| compound | symmetry | system | theory | remark | result |
|---|---|---|---|---|---|
| monoclinic In2Ga3P4As | Cm, no. 8 | (010) face, 6.0 Å film | r2SCAN+SOC | doubtful: it includes the strain energy of another functional's geometry | surface energy 0.8 J/m² |
| hexagonal CsNiBr3 | P6_3/mmc, no. 194 | (11-20) face, 7.4 Å film | r2SCAN | - | surface energy 0.2 J/m² |
| monoclinic In3Bi2SbS6 | Cm, no. 8 | - | evGW0@r2SCAN | - | computed band gap 1.4 eV |
| monoclinic Ba2GeAs2 | P2_1/c, no. 14 | sulfur-on-arsenic substitution (S_As) (site 2 of 2), 1 in 16 | AM05 | doubtful: it includes the strain energy of another functional's geometry | substitution energy -0.7 eV |
| tetragonal V2CoPd | P4/mmm, no. 123 | cadmium-on-palladium substitution (Cd_Pd), 1 in 8 | r2SCAN | - | lattice constant a 2.609 Å; lattice constant c 7.511 Å; mean distance from the doped site to its 12 nearest neighbours 2.758 Å; change in volume per atom 1.147 % |
| CuHg2AlS4 | I-4 | - | PBEsol | doubtful: the gap is so narrow that the bands may be inverted | hole mass (harmonic mean over directions) 0.150 m_e |
| monoclinic Pd7Au2 | C2/m, no. 12 | - | EAM (force field) | - | bulk modulus 183 GPa |
| cubic MgRhCoSi | F-43m, no. 216 | - | MACE-MPA-0 (machine-learned potential) | - | volume 13 Å³ per atom |
| Hf2Sn | I4/mmm | (001) surface, 9.6 Å film | PBEsol | - | work function 3.9 eV |
| BaIrO5 | P-1 | Ru substituting for Ir, 1 in 4 | vdW-DF2 | - | density of states within about 0.4 eV of the Fermi level 0.502 states/eV per atom |
| MgZnGa | P-6m2 | (11-20) surface, 8.7 Å film | HSE06 | doubtful | density of states within about 0.2 eV of the Fermi level 0.390 states/eV per atom |
| orthorhombic LaCuO3 | Pbcm, no. 57 | (010) face, 12.6 Å film | HISS | - | electron affinity 3.6 eV |
| orthorhombic LiLaSn2 | Cmcm, no. 63 | (001) face, 11.3 Å film | r2SCAN+SOC | doubtful: it includes the strain energy of another functional's geometry | surface energy 0.7 J/m² |
| CrNiGe | Cmcm | neutral Ni vacancy, 24-atom cell, from the pure elements | r2SCAN | doubtful: it includes the strain energy of another functional's geometry | defect formation energy 0.5 eV |
| Sc3Mo4 | I4/mmm | (101) surface, 9.4 Å film | HSE06 | doubtful: it includes the strain energy of another functional's geometry | surface energy 2.2 J/m² |
| tetragonal Hf2TiNbN4 | I-4m2, no. 119 | neutral hafnium vacancy (V_Hf) (site 1 of 2), 32-atom cell | r2SCAN | - | mean outward shift of the defect site's first shell of neighbours 0.050 Å; largest shift of a host atom 0.145 Å |